Relaxed structures from a DFT study of a Si dangling bond (backed by two Si and one O) near the interface of Al2O3 on Si(001)

They can include metastable forms and reference structures, such as a clean host or a free molecule. Learned potentials proposed many of the starting structures, and made any amorphous part.

A reaction's end (Al54H6O93Si104), relaxed in HSE06:
257
Lattice="10.8885 0 0 0 10.8885 0 0.0498 0.3116 31.9149" pbc="T T T"
O 1.392 4.189 0.118
O 4.078 7.134 0.185
Si 5.995 10.425 0.512
Si 8.364 2.587 0.563
Si 0.211 5.282 0.557
Si 5.116 5.925 0.553
Si 10.692 0.472 0.695
Si 2.535 3.168 0.747
Si 3.027 8.256 0.749
Si 7.728 8.767 0.676
Si 6.86 1.338 1.85
Si 1.373 6.95 1.831
Si 9.54 4.17 1.908
Si 6.803 6.974 1.871
Si 9.494 9.711 1.895
Si 1.413 1.548 2.016
Si 4.101 4.34 1.991
Si 4.294 9.692 2.02
Si 5.51 2.84 3.163
Si 8.195 5.597 3.197
Si 0.03 8.319 3.186
Si 2.834 0.158 3.27
Si 2.705 5.656 3.328
Si 8.202 0.144 3.359
Si 10.877 2.866 3.354
Si 5.528 8.274 3.385
Si 4.153 1.547 4.618
Si 6.845 4.217 4.564
Si 9.556 6.967 4.58
Si 1.411 9.671 4.573
Si 9.552 1.505 4.705
Si 1.378 4.253 4.663
Si 4.098 6.962 4.688
Si 6.874 9.647 4.714
Si 0.066 0.13 5.977
Si 5.488 0.164 6
Si 2.766 2.882 5.983
Si 8.183 2.895 5.998
Si 0.019 5.622 5.988
Si 5.485 5.565 5.963
Si 2.743 8.338 5.998
Si 8.24 8.291 6.024
Si 1.41 1.502 7.342
Si 4.129 4.233 7.339
Si 6.844 6.926 7.344
Si 6.845 1.523 7.369
Si 9.557 4.251 7.35
Si 1.396 6.97 7.357
Si 4.111 9.689 7.352
Si 9.603 9.673 7.353
Si 2.754 0.145 8.717
Si 8.235 0.151 8.699
Si 0.033 2.866 8.692
Si 5.474 2.888 8.708
Si 2.777 5.597 8.692
Si 8.207 5.595 8.721
Si 0.054 8.331 8.722
Si 5.483 8.31 8.691
Si 4.12 1.514 10.044
Si 1.404 4.232 10.035
Si 6.868 9.669 10.042
Si 9.573 1.51 10.092
Si 6.848 4.232 10.073
Si 4.137 6.945 10.072
Si 9.567 6.985 10.057
Si 1.397 9.68 10.1
Si 5.525 0.18 11.365
Si 2.744 2.851 11.391
Si 8.179 2.86 11.441
Si 0.047 5.616 11.37
Si 5.537 5.616 11.444
Si 2.764 8.297 11.424
Si 8.212 8.323 11.441
Si 0.032 0.144 11.478
Si 4.163 4.18 12.693
Si 9.544 4.293 12.706
Si 4.188 9.689 12.673
Si 1.406 1.522 12.815
Si 6.833 1.486 12.836
Si 1.384 6.934 12.782
Si 6.906 6.967 12.855
Si 9.524 9.684 12.851
Si 2.824 5.521 14.007
Si 10.843 2.943 14.056
Si 5.531 8.423 14.101
Si 2.862 10.994 14.059
Si 5.452 2.866 14.162
Si 8.28 5.574 14.224
Si 10.88 8.276 14.163
Si 8.154 0.149 14.27
Si 4.156 6.969 15.26
Si 1.441 4.193 15.359
Si 1.445 9.671 15.358
Si 9.501 1.658 15.516
Si 6.836 4.197 15.528
Si 4.105 1.477 15.554
Si 9.602 6.944 15.681
Si 6.772 9.685 15.709
Si 0.471 0.607 16.394
Si 2.159 2.286 16.558
Si 5.701 5.905 16.64
Si 2.675 8.133 16.611
Si 0.521 5.805 16.756
Si 7.957 2.727 17.037
Si 7.979 8.105 17.02
Si 5.603 0.435 17.083
O 1.571 7.018 17.144
O 6.856 6.914 17.275
O 6.973 1.382 17.499
H 0.164 0.319 17.824
H 4.924 5.354 17.766
O 3.59 8.71 17.795
O 2.18 2.356 18.22
O 0.442 5.042 18.205
O 8.521 8.758 18.387
O 8.285 3.345 18.466
O 5.204 0.377 18.717
Al 1.069 3.623 19.244
Al 1.612 0.851 19.278
O 1.489 10.031 19.285
Al 7.03 0.887 19.399
Al 3.731 8.262 19.452
O 8.786 0.605 19.6
O 2.505 4.665 19.599
O 5.429 7.605 19.613
O 0.348 2.049 19.682
O 5.414 4.696 19.827
Al 1.163 6.042 19.751
O 7.92 5.608 19.858
Al 8.648 9.632 19.927
Al 6.259 6.148 20.045
O 2.246 7.471 19.997
Al 7.637 3.771 20.139
O 10.692 7.197 20.093
O 6.584 2.293 20.307
O 6.911 10.164 20.306
Al 4.45 0.21 20.4
Al 0.856 8.776 20.353
O 2.905 1.053 20.49
Al 9.835 1.596 20.624
Al 3.907 4.42 20.581
O 0.286 4.668 20.574
Al 9.121 6.628 20.698
O 4.29 9.405 20.682
O 10.168 9.616 20.806
Al 6.027 8.717 20.961
O 8.077 8.102 21.078
O 9.071 3.126 21.152
O 4.141 3.026 21.63
O 6.119 6.601 21.791
O 5.234 0.728 21.911
O 10.615 0.92 22.036
O 6.937 4.048 22.05
O 3.416 5.486 22.012
Al 2.824 1.891 22.051
Al 5.86 2.493 22.057
Al 10.44 4.435 22.139
O 1.375 9.193 22.111
O 9.09 5.687 22.225
O 1.544 3.102 22.384
Al 10.644 10.026 22.514
O 6.219 9.132 22.728
Al 4.664 6.458 22.752
O 7.37 1.663 22.901
Al 8.209 8.436 22.882
Al 6.671 10.925 22.898
Al 8.333 3.113 22.959
Al 2.18 4.634 22.978
O 0.726 5.594 23.053
Al 7.23 5.567 23.092
O 9.998 8.294 23.179
O 8.354 10.21 23.239
O 2.175 0.868 23.313
O 3.988 7.958 23.251
O 10.079 3.16 23.426
Al 2.43 8.754 23.404
Al 0.439 1.8 23.493
Al 10.911 6.983 23.942
O 5.3 2.725 23.963
O 5.495 5.561 23.985
O 7.658 7.141 23.951
O 10.75 10.811 24.238
O 7.971 4.345 24.299
Al 4.984 9.17 24.268
O 2.995 4.143 24.445
O 5.733 10.819 24.484
O 1.472 7.827 24.572
Al 4.763 4.196 24.701
O 3.201 9.739 24.717
Al 9.134 10.474 24.826
Al 2.148 0.429 25.07
Al 5.089 1.415 25.081
O 1.055 2.046 25.277
O 10.274 6.145 25.356
Al 8.884 5.06 25.585
Al 7.4 7.674 25.638
O 5.712 8.286 25.639
O 3.455 1.555 25.66
O 8.551 9.039 25.679
Al 2.344 3.124 25.838
O 8.532 0.589 26.174
Al 2.014 8.438 26.19
O 7.739 6.098 26.436
O 1.454 10.22 26.44
O 4.526 4.339 26.475
O 5.878 2.004 26.564
O 1.865 4.875 26.618
O 9.879 4.219 26.805
O 3.48 7.429 26.752
Al 0.286 5.748 26.919
Al 3.434 5.696 27.05
Al 7.358 1.366 27.183
O 0.809 7.524 27.181
Al 8.224 9.763 27.333
Al 5.204 8.113 27.416
O 2.783 2.86 27.696
Al 4.754 2.868 27.687
O 7.256 8.288 27.657
Al 0.426 10.864 27.748
O 9.936 9.739 27.905
Al 9.682 2.981 27.995
O 7.974 2.644 28.173
Al 7.628 6.591 28.16
O 7.061 10.885 28.222
O 10.632 1.527 28.331
O 5.673 6.542 28.257
O 4.704 9.423 28.383
O 9.441 6.9 28.533
Al 10.626 8.158 28.45
O 0.509 5.235 28.678
O 4.455 1.358 28.795
Al 1.918 4.205 28.753
O 3.359 5.247 28.811
Al 2.726 1.556 28.947
O 1.813 10.962 28.941
O 5.636 3.777 28.96
Al 5.468 10.748 29.134
O 7.975 5.23 29.287
Al 5.027 5.396 29.413
Al 7.318 3.637 29.536
Al 9.823 5.419 29.623
O 9.902 3.517 29.68
O 1.663 2.736 29.837
O 0.504 8.676 29.853
Al 10.884 2.107 30.173
H 1.78 7.032 30.433
Al 1.399 9.98 30.388
H 2.351 6.616 30.666
O 5.712 10.899 30.855
O 5.503 5.583 31.039
O 0.428 0.486 31.053
O 7.545 3.182 31.167
O 10.29 5.999 31.184
H 8.197 8.696 31.21
O 2.589 9.586 31.518
H 3.361 2.833 31.569
O 9.789 2.011 31.903

A reaction's end (Al54H6O93Si104), relaxed in HSE06:
257
Lattice="10.8885 0 0 0 10.8885 0 0.0498 0.3116 31.9149" pbc="T T T"
O 1.397 4.291 0.106
O 4.005 7.079 0.147
Si 5.095 5.924 0.544
Si 6.006 10.417 0.502
Si 8.357 2.587 0.554
Si 0.177 5.329 0.555
Si 10.685 0.469 0.685
Si 2.532 3.27 0.735
Si 3.003 8.229 0.743
Si 7.739 8.768 0.675
Si 6.851 1.343 1.844
Si 1.346 6.967 1.85
Si 9.527 4.178 1.896
Si 6.786 6.984 1.858
Si 9.489 9.725 1.906
Si 1.428 1.577 1.96
Si 4.099 4.372 2.024
Si 4.288 9.681 1.993
Si 2.833 0.172 3.235
Si 5.505 2.847 3.165
Si 8.18 5.605 3.186
Si 0.018 8.34 3.202
Si 10.885 2.876 3.327
Si 2.691 5.681 3.344
Si 8.192 0.157 3.36
Si 5.523 8.285 3.379
Si 4.145 1.549 4.608
Si 6.84 4.228 4.561
Si 9.541 6.973 4.577
Si 1.411 9.697 4.564
Si 9.556 1.521 4.69
Si 1.369 4.258 4.66
Si 4.093 6.984 4.693
Si 6.867 9.657 4.712
Si 0.062 0.146 5.972
Si 5.48 0.173 5.997
Si 2.76 2.886 5.976
Si 8.186 2.908 5.99
Si 0.01 5.63 5.983
Si 5.478 5.576 5.959
Si 8.231 8.299 6.023
Si 2.739 8.362 5.996
Si 1.405 1.513 7.342
Si 4.123 4.24 7.332
Si 6.837 6.935 7.344
Si 1.39 6.982 7.347
Si 9.6 9.683 7.344
Si 6.844 1.534 7.359
Si 9.552 4.261 7.35
Si 4.107 9.702 7.356
Si 2.749 0.157 8.718
Si 8.232 0.16 8.692
Si 0.029 2.877 8.691
Si 5.473 2.897 8.701
Si 2.771 5.607 8.684
Si 8.201 5.604 8.72
Si 0.049 8.341 8.715
Si 5.478 8.32 8.691
Si 4.118 1.524 10.041
Si 1.401 4.243 10.032
Si 6.866 9.679 10.039
Si 9.569 1.518 10.089
Si 6.844 4.24 10.07
Si 4.132 6.952 10.069
Si 9.564 6.994 10.054
Si 1.393 9.687 10.097
Si 5.522 0.189 11.362
Si 2.743 2.861 11.388
Si 8.175 2.868 11.439
Si 0.044 5.625 11.368
Si 5.533 5.623 11.441
Si 2.76 8.304 11.422
Si 8.21 8.332 11.438
Si 0.029 0.151 11.476
Si 4.161 4.187 12.693
Si 9.541 4.3 12.703
Si 4.186 9.696 12.67
Si 1.405 1.529 12.811
Si 6.83 1.493 12.834
Si 1.382 6.941 12.781
Si 9.522 9.691 12.85
Si 6.904 6.974 12.853
Si 2.822 5.527 14.006
Si 10.841 2.95 14.053
Si 5.529 8.429 14.098
Si 2.861 11.001 14.057
Si 5.451 2.873 14.163
Si 8.277 5.579 14.222
Si 10.879 8.283 14.162
Si 8.151 0.155 14.268
Si 4.155 6.974 15.258
Si 1.44 4.197 15.358
Si 1.446 9.677 15.357
Si 9.5 1.663 15.513
Si 6.836 4.201 15.53
Si 4.104 1.482 15.554
Si 9.601 6.948 15.679
Si 6.771 9.69 15.707
Si 0.47 0.611 16.393
Si 2.158 2.29 16.558
Si 5.7 5.91 16.64
Si 2.676 8.137 16.61
Si 0.52 5.809 16.756
Si 7.959 2.729 17.038
Si 7.979 8.109 17.018
Si 5.603 0.439 17.083
O 1.569 7.023 17.14
O 6.856 6.92 17.272
O 6.974 1.384 17.499
H 0.16 0.321 17.822
H 4.923 5.359 17.767
O 3.592 8.708 17.797
O 2.179 2.357 18.22
O 0.444 5.045 18.203
O 8.523 8.76 18.384
O 8.29 3.344 18.468
O 5.204 0.379 18.717
Al 1.064 3.624 19.245
Al 1.611 0.851 19.279
O 1.485 10.031 19.282
Al 7.032 0.885 19.401
Al 3.732 8.258 19.453
O 8.788 0.602 19.602
O 2.499 4.664 19.606
O 5.43 7.6 19.619
O 0.346 2.049 19.68
O 5.405 4.696 19.827
Al 1.161 6.041 19.755
O 7.919 5.602 19.861
Al 8.649 9.628 19.927
O 2.246 7.47 19.996
Al 7.644 3.766 20.142
Al 6.258 6.141 20.054
O 10.692 7.197 20.095
O 6.587 2.292 20.307
O 6.913 10.16 20.304
Al 4.448 0.211 20.4
Al 0.856 8.775 20.352
O 2.902 1.05 20.493
Al 9.838 1.591 20.627
Al 3.902 4.419 20.586
O 0.276 4.668 20.571
Al 9.123 6.62 20.702
O 4.29 9.405 20.68
O 10.168 9.614 20.807
Al 6.026 8.717 20.96
O 8.079 8.096 21.078
O 9.075 3.119 21.157
O 4.139 3.021 21.629
O 6.12 6.591 21.799
O 5.238 0.724 21.909
O 10.625 0.917 22.036
O 3.415 5.481 22.02
Al 2.819 1.892 22.053
Al 5.86 2.491 22.059
O 6.939 4.043 22.05
Al 10.445 4.426 22.144
O 1.379 9.193 22.111
O 9.092 5.679 22.228
O 1.54 3.103 22.383
Al 10.647 10.023 22.514
O 6.22 9.129 22.726
Al 4.665 6.452 22.761
O 7.37 1.66 22.904
Al 8.213 8.43 22.88
Al 6.673 10.921 22.897
Al 8.335 3.108 22.962
Al 2.18 4.629 22.989
O 0.726 5.591 23.055
Al 7.23 5.561 23.096
O 10.001 8.29 23.181
O 8.355 10.204 23.238
O 2.181 0.873 23.322
O 3.991 7.954 23.251
O 10.081 3.151 23.433
Al 2.434 8.754 23.404
Al 0.439 1.789 23.506
Al 10.913 6.979 23.946
O 5.296 2.724 23.961
O 5.494 5.554 23.995
O 7.661 7.137 23.951
O 10.749 10.812 24.236
O 7.973 4.339 24.299
Al 4.988 9.167 24.267
O 2.988 4.135 24.455
O 5.738 10.816 24.485
O 1.476 7.826 24.57
Al 4.755 4.19 24.71
O 3.211 9.741 24.712
Al 9.136 10.469 24.823
Al 2.164 0.429 25.079
Al 5.096 1.414 25.08
O 1.063 2.035 25.293
O 10.278 6.138 25.36
Al 8.886 5.054 25.584
Al 7.403 7.668 25.638
O 5.715 8.281 25.637
O 3.467 1.558 25.677
O 8.558 9.032 25.68
Al 2.349 3.118 25.865
O 8.55 0.586 26.173
Al 2.015 8.426 26.191
O 7.731 6.086 26.429
O 1.46 10.211 26.434
O 4.507 4.322 26.486
O 5.893 2.004 26.554
O 1.86 4.855 26.634
O 3.481 7.416 26.75
O 9.876 4.215 26.811
Al 0.281 5.734 26.932
Al 3.421 5.685 27.07
Al 7.367 1.357 27.176
O 0.818 7.507 27.179
Al 8.241 9.746 27.336
Al 5.202 8.094 27.41
O 2.785 2.839 27.745
Al 4.747 2.84 27.685
O 7.264 8.274 27.656
Al 0.432 10.865 27.736
O 9.953 9.723 27.915
Al 9.676 2.977 27.996
O 7.969 2.637 28.173
Al 7.626 6.575 28.152
O 7.079 10.871 28.212
O 10.623 1.52 28.329
O 5.668 6.527 28.255
O 4.713 9.401 28.384
O 9.448 6.873 28.504
Al 10.639 8.132 28.454
O 0.513 5.223 28.695
O 4.478 1.326 28.764
Al 1.917 4.185 28.782
O 3.336 5.264 28.84
O 1.797 10.941 28.945
Al 2.75 1.522 29.026
O 5.618 3.766 28.962
Al 5.491 10.728 29.114
O 7.968 5.224 29.287
Al 5.016 5.388 29.42
Al 7.305 3.632 29.53
Al 9.819 5.411 29.621
O 9.893 3.509 29.683
O 1.646 2.723 29.871
O 0.512 8.602 29.873
Al 10.867 2.087 30.164
Al 1.363 9.941 30.378
O 5.726 10.876 30.841
O 0.386 0.451 31.039
H 3.412 0.63 31.017
O 5.51 5.569 31.044
H 3.141 1.32 31.157
O 7.532 3.17 31.16
O 10.255 6.027 31.18
H 8.217 8.7 31.211
H 3.407 3.078 31.526
O 2.553 9.543 31.511
O 9.781 2.008 31.899
